Calculated properties

| Crystal | Space group | Theory | Enthalpy of mixing ΔH_mix from the R3c end members ZnHfO3 and ZnSiO3 [meV/atom] |
|---|---|---|---|
| rhombohedral Zn2HfSiO6 | R3, no. 146 | DFT-PBEsol | -12.54 |